Computed values

According to r2SCAN, PtPd8Sr3 (space group R-3m) has an enthalpy of formation of -0.58 eV per atom.

At the r2SCAN level, Al14Ta (space group P42/mnm) shows a ħω_p of 4.66 eV, a root mean square (RMS) electron velocity on the Fermi surface of 6.31 ×10⁵ m/s, a product of electrical resistivity ρ and carrier mean free path λ of 15.5 ×10⁻¹⁶ Ω m², a smallest intraband plasma frequency of 4.08 eV, a maximum Drude plasma frequency of 5.64 eV and a product of resistivity and electron mean free path along the most favourable axis of 10.5 ×10⁻¹⁶ Ω m².

According to r²SCAN+U, WK2Cl2F4 (space group C2/m) has a 2p orbital population per F atom (occupied states) of 5.6 and a normalized first moment of the occupied F 2p projected density of states about the VBM of -4.69 eV.

At the r²SCAN+U level, cerium formate (space group R3m) shows a rate of change of the band gap with pressure of -11.6 meV/GPa, a computed hydrostatic deformation potential of the gap (dE_g/dlnV) of 0.90 eV, a computed dE_g^dir/d ln V of 0.62 eV, a volume dependence of the magnetic moment, ∂ln m/∂ln V of 0.01 and a bulk modulus of elasticity of 78.0 GPa.